DFT (r2SCAN) run on intermetallic La3Ga8 in Immm, (010) face finished: vacuum work function = 3.63 eV
DFT (r2SCAN) run on intermetallic CaHg3 in P63/mmc, (30-31) face finished: vacuum work function = 3.56 eV
DFT (r2SCAN) run on neodymium scandium silicide Nd2ScSi2 in P4/mbm, (211) face finished: vacuum work function = 3.24 eV
DFT (r2SCAN) run on uranium nickel arsenide UNiAs2 in P4/nmm, (102) face finished: vacuum work function = 3.77 eV
DFT (r2SCAN) run on aluminum hafnium nitride Al2Hf5N3 in R-3m, (01-15) face finished: vacuum work function = 3.67 eV
DFT (r2SCAN) run on thorium copper arsenide ThCuAs2 in P4/nmm, (102) face finished: vacuum work function = 3.41 eV
DFT (r2SCAN) run on intermetallic Li2Cu3 in P-1, (100) face finished: vacuum work function = 3.10 eV
DFT (r2SCAN) run on erbium magnesium silicide Er2MgSi2 in P4/mbm, (110) face finished: vacuum work function = 3.39 eV
DFT (r2SCAN) run on scandium aluminum silicide Sc2AlSi2 in P4/mbm, (310) face finished: vacuum work function = 3.90 eV
DFT (r2SCAN) run on intermetallic Cu4Al in P213, (210) face finished: vacuum work function = 4.53 eV
DFT (r2SCAN) run on hafnium germanide Hf5Ge3 in P63/mcm, (11-22) face finished: vacuum work function = 3.84 eV
DFT (r2SCAN) run on intermetallic SrCd2Ga2 in I4/mmm, (101) face finished: vacuum work function = 3.15 eV
DFT (r2SCAN) run on Y5Ge3 in P63/mcm, (10-12) surface finished: vacuum work function = 3.40 eV
DFT (r2SCAN) run on EuRuSi2 in P21/m, (10-1) surface finished: vacuum work function = 2.76 eV
r2SCAN+rVV10 run on intermetallic Ti5CuBi3 in P63/mcm, (0001) face finished: vacuum work function = 3.54 eV
DFT (r2SCAN) run on intermetallic Cu2Al3 in P-3m1, (10-10) face finished: vacuum work function = 4.51 eV